Simulation summary

CHGNet 0.3.0 (machine-learned potential) gives Rh2SnPb3 in Fmm2 an E$_{mix}$ (ref. RhSn$_{2}$ and RhPb$_{2}$, both I4/mcm) of -27.90 meV/atom.